Calculated properties

1. a-InGaZnO4, In atom (with a share of the trapped electrons; neighbours O at 2.18, 2.19, 2.33, 2.35 and 2.49 Å; nearest metal In at 2.94 Å; 5.32 Å from the defect) at interstitial H (charge -1; as a hydroxyl; nearest metals Zn at 2.3 Å, Ga at 2.4 Å, Zn at 2.6 Å, Ga at 2.7 Å and Zn at 2.7 Å): LAK ΔSCF on r2SCAN geometries (remark: not checked against measurements; a learned potential made the glass; the structure isn't a minimum in HSE06; it may ionize in a larger cell; metals trap two of the electrons, and in HSE06 such forms are almost never as stable as charge +1; includes a lasting rearrangement of the glass; without the cell's charged background, about 0.2 eV higher per unit of positive charge) ΔE_B(In 3d) with respect to the pristine-film In average -0.50 eV
2. amorphous indium gallium zinc oxide with an atomic ratio of In:Ga:Zn = 5:1:6, In atom (with a share of the trapped electrons; neighbours O at 2.15, 2.17, 2.18, 2.22 and 2.29 Å; nearest metal In at 2.94 Å; 1.89 Å from the defect) at an O vacancy holding one H (charge -1; as H on metal; the missing O was bonded to 2 In and 2 Zn; nearest metals In at 1.6 Å, In at 1.9 Å, In at 2.5 Å, Zn at 2.5 Å and Zn at 2.8 Å): LAK ΔSCF on r2SCAN geometries (remark: not checked against measurements; a learned potential made the glass; it may ionize in a larger cell; metals trap two of the electrons, and in HSE06 such forms are almost never as stable as charge +1; includes a lasting rearrangement of the glass; without the cell's charged background, about 0.2 eV higher per unit of positive charge) ΔE_B(In 3d) with respect to the pristine-film In average -0.57 eV
3. amorphous In-Zn-O with In:Zn = 1:1, In atom (with a share of the trapped electrons; neighbours O at 2.14, 2.17, 2.28, 2.28 and 2.43 Å; nearest metal Zn at 2.78 Å; 1.8 Å from the defect) at an O vacancy (charge 0; the missing O was bonded to 2 In and 1 Zn; nearest metals In at 1.7 Å, Zn at 1.7 Å, In at 1.8 Å, Zn at 3.4 Å and Zn at 3.5 Å): LAK ΔSCF on r2SCAN geometries (remark: not checked against measurements; a learned potential made the glass) ΔE_B(In 3d) with respect to the pristine-film In average -0.05 eV
4. In-terminated InP(001) capped with Al2O3, In atom (bonded to 2 O at 2.07 to 2.10 Å and 2 P at 2.52 to 2.54 Å; 0.7 Å into the InP from the interface) in a stack: PBEsol ΔSCF on HSE06 geometries (remark: atoms' shifts narrowly missed their lab check; one small model of the interface) indium 3d binding energy minus its average over the interior of the InP 0.04 eV, initial-state In 3d binding-energy shift with respect to the average line position in the InP interior -0.33 eV, screening contribution to the In 3d binding energy shift relative to the average in the InP interior 0.37 eV
5. coherent epitaxial film of In0.5Al0.5As on the (001) surface of In0.5Ga0.5As, mean line of the regular In atoms inside the In0.5Al0.5As in a stack: PBEsol ΔSCF on HSE06 geometries (remark: one small model of the interface; the alloy is an ordered stand-in; includes this model's interface dipole) indium 3d binding energy minus its average over the interior of the In0.5Ga0.5As 0.08 eV
6. amorphous indium gallium zinc oxide with an atomic ratio of In:Ga:Zn = 3:2:1, In atom (neighbours O at 2.08, 2.16, 2.18, 2.18 and 2.28 Å; H at 1.94 Å; nearest metal Ga at 3.09 Å; 1.94 Å from the defect) at an O vacancy holding one H (charge -1; as H on metal; the missing O was bonded to 3 In and 1 Ga; nearest metals Ga at 2.0 Å, In at 2.3 Å, In at 2.3 Å, In at 2.8 Å and Zn at 3.5 Å): LAK ΔSCF on r2SCAN geometries (remark: not checked against measurements; a learned potential made the glass; it may ionize in a larger cell; metals trap two of the electrons, and in HSE06 such forms are almost never as stable as charge +1; includes a lasting rearrangement of the glass; without the cell's charged background, about 0.2 eV higher per unit of positive charge) ΔE_B(In 3d) with respect to the pristine-film In average -0.21 eV
7. amorphous indium gallium zinc oxide with an atomic ratio of In:Ga:Zn = 5:1:3, In atom (neighbours O at 2.14, 2.20, 2.21, 2.29 and 2.34 Å; H at 1.81 Å; nearest metal Zn at 2.96 Å; 1.81 Å from the defect) at interstitial H (charge -1; as H on metal; nearest metals In at 1.8 Å, In at 2.3 Å, In at 2.4 Å, Zn at 2.7 Å and In at 3.4 Å): r2SCAN ΔSCF (remark: not checked against measurements; a learned potential made the glass; usually not the lowest form at this charge; includes a lasting rearrangement of the glass; without the cell's charged background, about 0.2 eV higher per unit of positive charge) ΔE_B(In 3d) with respect to the pristine-film In average -0.05 eV
8. amorphous indium gallium zinc oxide with an atomic ratio of In:Ga:Zn = 3:1:2, In atom (with a share of the trapped electrons; neighbours O at 2.12, 2.16, 2.25, 2.25 and 2.26 Å; nearest metal In at 2.82 Å; 2.38 Å from the defect) at an O vacancy holding one H (charge -1; as H on metal; the missing O was bonded to 3 In and 1 Zn; nearest metals Zn at 1.7 Å, In at 2.1 Å, In at 2.4 Å, In at 2.5 Å and In at 3.5 Å): r2SCAN ΔSCF (remark: not checked against measurements; a learned potential made the glass; it may ionize in a larger cell; metals trap two of the electrons, and in HSE06 such forms are almost never as stable as charge +1; without the cell's charged background, about 0.2 eV higher per unit of positive charge) ΔE_B(In 3d) with respect to the pristine-film In average -0.68 eV
9. amorphous indium gallium zinc oxide with an atomic ratio of In:Ga:Zn = 10:1:1, In atom (neighbours O at 2.08, 2.11, 2.21 and 2.39 Å; H at 1.80 Å; nearest metal Ga at 3.29 Å; 1.8 Å from the defect) at interstitial H (charge -1; as H on metal; nearest metals In at 1.8 Å, In at 2.7 Å, In at 2.7 Å, In at 3.1 Å and In at 3.1 Å): LAK ΔSCF on r2SCAN geometries (remark: not checked against measurements; a learned potential made the glass; usually not the lowest form at this charge; without the cell's charged background, about 0.2 eV higher per unit of positive charge) ΔE_B(In 3d) with respect to the pristine-film In average -0.07 eV
10. amorphous In-Ga-O with In:Ga = 3:1, In atom (neighbours O at 2.14, 2.20, 2.21, 2.33, 2.41 and 2.48 Å; H at 1.84 Å; nearest metal In at 3.33 Å; 1.84 Å from the defect) at interstitial H (charge -1; as H on metal; nearest metals In at 1.8 Å, In at 2.0 Å, Ga at 2.8 Å, In at 3.0 Å and Ga at 3.7 Å): r2SCAN ΔSCF (remark: not checked against measurements; a learned potential made the glass; usually not the lowest form at this charge; without the cell's charged background, about 0.2 eV higher per unit of positive charge) ΔE_B(In 3d) with respect to the pristine-film In average -0.26 eV
11. amorphous indium gallium zinc oxide with an atomic ratio of In:Ga:Zn = 2:1:1, In atom (with a share of the trapped electrons; neighbours O at 2.18, 2.27, 2.27, 2.30 and 2.37 Å; nearest metal In at 3.07 Å; 2.76 Å from the defect) at interstitial H (charge -1; as a hydroxyl; nearest metals Ga at 2.5 Å, Ga at 2.6 Å, In at 2.8 Å, Ga at 3.1 Å and Ga at 3.1 Å): HSE06 ΔSCF on r2SCAN geometries (remark: not checked against measurements; a learned potential made the glass; it may ionize in a larger cell; metals trap two of the electrons, and in HSE06 such forms are almost never as stable as charge +1; includes a lasting rearrangement of the glass; without the cell's charged background, about 0.2 eV higher per unit of positive charge) ΔE_B(In 3d) with respect to the pristine-film In average -0.40 eV
12. amorphous indium gallium zinc oxide with an atomic ratio of In:Ga:Zn = 1:1:2, In atom (with a share of the trapped electrons; neighbours O at 2.16, 2.17, 2.19, 2.20 and 2.61 Å; nearest metal In at 2.96 Å; 3.96 Å from the defect) at an O vacancy holding one H (charge -1; as H on metal; the missing O was bonded to 1 In, 1 Ga and 2 Zn; nearest metals Zn at 1.9 Å, Zn at 1.9 Å, In at 2.5 Å, Ga at 2.9 Å and In at 3.4 Å): r2SCAN ΔSCF (remark: not checked against measurements; a learned potential made the glass; it may ionize in a larger cell; metals trap two of the electrons, and in HSE06 such forms are almost never as stable as charge +1; includes a lasting rearrangement of the glass; without the cell's charged background, about 0.2 eV higher per unit of positive charge) ΔE_B(In 3d) with respect to the pristine-film In average 0.00 eV
13. InP, nearest-neighbor Va_In–Va_P pair, charge -2, atom: In with 3 P at 2.61 to 2.67 Å and 1 In at 3.15 Å, 2.1 Å from the defect: HSE06 ΔSCF on r2SCAN geometries (remark: such values missed their lab check, which had only other elements; one k-point can split like atoms by about 0.3 eV) In 3d XPS chemical shift relative to the defect-free host -0.42 eV
14. amorphous Al2O3 on bixbyite In2O3(001), In atom (bonded to 5 O at 2.06 to 2.38 Å; 2.5 Å from the defect's centre; 0.9 Å into the bixbyite In2O3 from the interface) at an O vacancy (charge +2; 1.2 Å into the amorphous Al2O3 from the interface) in a stack: r2SCAN ΔSCF on HSE06 geometries (remark: atoms' shifts narrowly missed their lab check; one small model of the interface) In 3d chemical shift relative to the same atom in the absence of the defect 1.01 eV
15. a-In2O3, In atom (neighbours O at 2.03, 2.10, 2.16, 2.20 and 2.25 Å; nearest metal In at 3.32 Å; 2.56 Å from the defect) at interstitial H (charge +1; as a hydroxyl; nearest metals In at 2.6 Å, In at 2.7 Å, In at 2.8 Å, In at 2.9 Å and In at 3.1 Å): HSE06 ΔSCF on r2SCAN geometries (remark: not checked against measurements; a learned potential made the glass; without the cell's charged background, about 0.2 eV higher per unit of positive charge) ΔE_B(In 3d) with respect to the pristine-film In average 0.40 eV
16. amorphous indium gallium zinc oxide with an atomic ratio of In:Ga:Zn = 1:2:1, In atom (with a share of the trapped electrons; neighbours O at 2.10, 2.30, 2.37 and 2.59 Å; nearest metal In at 2.76 Å; 1.81 Å from the defect) at an O vacancy (charge 0; the missing O was bonded to 3 In; nearest metals In at 1.8 Å, In at 2.0 Å, In at 2.6 Å, Ga at 3.4 Å and Ga at 4.0 Å): LAK ΔSCF on r2SCAN geometries (remark: not checked against measurements; a learned potential made the glass; includes a lasting rearrangement of the glass) ΔE_B(In 3d) with respect to the pristine-film In average -0.44 eV